Simulation summary

O vacancy occupied by two H in amorphous Ga₂O₃, site-averaged value by DD-PBE0 (remark: a learned potential made the glass; not checked against measurements) → min. single-hop barrier (2 metal-bound H → H₂, charge 0) 1.49 eV, lowest Em for one H jump from metal to metal, charge 0 0.88 eV, lowest single-step Ea (2 M–H → M–H + O–H, q = 0) 1.45 eV
H interstitial in amorphous In-Ga-Zn-O (In:Ga:Zn = 1:4:1), mean of 6 sites, metal coordination of the hydroxyl O: 1 Ga + 1 Zn by HSE06 (remark: a learned potential made the glass; not checked against measurements) → Ea,min (single proton hop to another O, q = +1) 0.86 eV
O vacancy capturing one H in amorphous In-Ga-O (In:Ga = 1:5), averaged over 11 sites surrounded by 3 Ga by HSE06 (remark: a learned potential made the glass; not checked against measurements) → lowest Em for one H jump from metal to metal, charge +1 1.33 eV, smallest single-jump barrier for metal-bonded H to form a hydroxyl group, charge state +1 1.29 eV
hydrogen-occupied oxygen vacancy (one H) in a-In-Ga-Zn-O, metal atomic ratio In:Ga:Zn = 1:2:1, site-averaged value by HSE06 (relaxed in HSE06) (remark: a learned potential made the glass; not checked against measurements; in r2SCAN it would probably ionise first at some sites) → smallest single-jump barrier for metal-bonded H to form a hydroxyl group, charge state +1 1.31 eV, lowest Em for one H jump from metal to metal, charge +1 1.64 eV